{"formula": "silver (Ag)", "sg": "Fm-3m", "xc": "r²SCAN", "bulk elastic modulus [GPa]": 105, "experiment": "bulk modulus 103.6 GPa"}
{"formula": "Hf2ZrTiO8", "sg": "C222", "case": "+1.5% biaxial strain in the (001) plane", "xc": "PET-OMat-S+D3(BJ) (machine-learned potential)", "energy difference ΔE with respect to the unstrained lattice [meV/atom]": 3.452, "mean in-plane stress (negative in compression) [GPa]": 2.712}
{"formula": "alpha-sodium aluminate", "sg": "R-3m", "xc": "revPBE", "remark": "doubtful", "hole effective mass (harmonic mean over directions) [m_0]": 2.329}
{"formula": "PbGeSTe", "sg": "R3m", "xc": "GGA-PBEsol", "crystal density [g/cm3]": 7.019, "mean nearest-neighbour (NN) spacing [Å]": 2.846, "unit cell dimension a [Å]": 4.157, "cell length c [Å]": 20.84, "average distance from the Pb site to its 3 nearest neighbors [Å]": 2.834}
{"formula": "sulvanite copper niobium sulfide", "case": "+1% axial strain in the [001] direction", "xc": "GGA-PBEsol", "calculated electronic band gap [eV]": 1.6}
{"formula": "Fe3CoPtNi", "sg": "P4mm", "xc": "LDA (VWN)", "DOS within ~0.2 eV of EF [states/eV per atom]": 1.036, "spin polarisation in the vicinity of the Fermi level [%]": -58.33, "max. atomic spin moment ms [Bohr magnetons]": 2.671}
{"formula": "rhenium hexachloride (ReCl6)", "sg": "R-3", "case": "under 2 GPa", "xc": "DFT-LDA", "DOS within ~0.2 eV of EF [states/eV per atom]": 0.777, "max. atomic spin moment ms [Bohr magnetons]": 0.000}
{"formula": "barium antimonate (BaSb2O6)", "sg": "P-31m", "case": "biaxially strained by +2.4% in the (0001) plane", "xc": "r²SCAN", "remark": "without LO-TO splitting", "highest phonon wavenumber at q = 0 (without LO–TO splitting) [cm-1]": 648}